Simulation summary

With r²SCAN+rVV10, we obtain for the band of the bend of OH bonded to two Hf (the 3rd highest in wavenumber of 6 such; one mode per cell) at the reacting site after the step O-H* + TaCl5 → O-TaCl4* + HCl on hydroxylated (-111) face of monoclinic-phase HfO2 with singly coordinated OH at 2.3 nm⁻² and bridging OH at 2.3 nm⁻² (in-plane cell area of 1.3 nm²) (remark: such values missed their lab check in r2SCAN+rVV10; the product may have lower forms) a harmonic normal-mode frequency of 933 cm⁻¹ and an ω_harm (D in place of H) of 675 cm⁻¹.
Calculations on one added water molecule (whole or as two hydroxyls) in amorphous In-Ga oxide (In:Ga = 1:5) (mean over sites beside voids) with r²SCAN (remark: a learned potential made the glass; not checked against measurements, and a related check on crystals missed) yield a dissociation energy ΔE_diss (intact molecule → two hydroxyls) of -0.41 eV.